monoclinic HfO2 (P21/c), Lu–Al defect pair (Lu_{Hf}–Al_{Hf}), charge -1, spin 1/2, about C1 symmetry, nucleus: O with 1 Al at 1.89 Å, 1 Hf at 2.14 Å and 1 Lu at 2.57 Å, with the most spin by HSE06 (remark: this charge is never the stable one) -> ¹⁷O isotropic hyperfine coupling constant -55.5 MHz, A_dip(¹⁷O) (A∥ = A_iso + 2A_dip) -88.5 MHz, ¹⁷O quadrupolar coupling constant CQ -9.67 MHz, EFG asymmetry parameter η 0.63, spin density integrated over the atom's Voronoi cell 0.564 electrons, atomic s spin population ρs (PAW sphere) 0.011 electrons